Simulation summary

r²SCAN run on HfWTi2O8 (space group C2), neutral Hf-on-Ti antisite, 36-atom cell finished: N(E) within ~0.4 eV of E_F = 0.300 states/eV per atom, spin polarization near the Fermi level = 85.55 %, net magnetic moment of the simulation cell (spin only) = 5.971 μ_B, maximum local spin moment = 0.765 μ_B
BLYP run on RhSbO4 (space group P21/c), (010) surface, 9.2 Å film (remark: doubtful: the gap is so narrow that the bands may be crossed or inverted) finished: computed direct band gap = 0.229 eV
PBEsol run on Ni5CoRh4(100) slab (space group No. 12), 19.1 Å film finished: magnetic moment = 0.7 μ_B/atom
r²SCAN run on Fe2BaSi2 (space group No. 139) finished: computed band gap = 0.0 eV
HSE06 run on NiPS (space group P21/c), (110) surface, 7.7 Å film finished: electron work function = 5.3 eV
HSE06 run on AuRbSeS2(100) slab (space group No. 15), 12.1 Å film finished: surface energy γ = 0.1 J/m^2
PET-MAD-S 1.6 (machine-learned potential) run on Al2In5N3As4 (space group No. 160), Zn on the In site (site 5 of 5), 1 in 15 finished: substitution energy E_sub = -0.1 eV
r2SCAN+rVV10 run on LaCu4Ga (space group F-43m), Zn substituting for Cu, 1 in 16 finished: substitution energy E_sub = 0.2 eV